Computed values

Q: What does PBEsol+U give for NbFeSb half-Heusler (110) (t_film = 12.6 Å) (remark: doubtful: it includes the strain energy of another functional's geometry)?
A: The specific surface energy is 2.19 J m⁻².